Calculated properties

With CCSD(T)//ωB97X-D3(BJ), we obtain for the gas-phase dissociative ionization e⁻ + MnCp(NH2) → MnCp⁺ + NH2 + 2 e⁻ (remark: not checked against measurements) a thermochemical threshold energy at 0 K of 10.11 eV.

With RPBE-D3//r2SCAN+rVV10, we obtain for W(NtBu)2(NMe2)2 adsorbed on bare rutile SnO2(110) (coverage 0.58 per nm², intact) (remark: not checked against measurements; partly dissociated, with a bond stretched by over 18%; the gap nearly closes, so it's sensitive to the cell and method; depends on the slab's thickness) an adsorption energy (negative if bound) of -2.33 eV.

With r²SCAN, we obtain for the 11 O atoms (those within 4 Å of the defect) at an O vacancy (charge 0; the missing O was bonded to 2 In and 1 Ga; nearest metals In at 1.3 Å, In at 1.9 Å, Ga at 2.6 Å, Zn at 3.1 Å and In at 3.9 Å) in amorphous multicomponent oxide with In, Ga and Zn cations in a mole ratio of 4:1:1 (remark: not checked against measurements; a learned potential made the glass) a mean initial-state O 1s binding-energy shift (relative to the same atoms without the defect) of 0.04 eV.

With rev-vdW-DF2, we obtain for an ordered monolayer of the sulfonic acid C12H26O3S (R-SO3H → RSO3* + ½ H2, R = dodecyl) on clean iridium (111) surface (4.49 molecules per nm², 2 per cell) (remark: this kind of calculation missed its lab check; such tilts were far too large) a mean tilt of the tails from the surface normal of 38 degrees.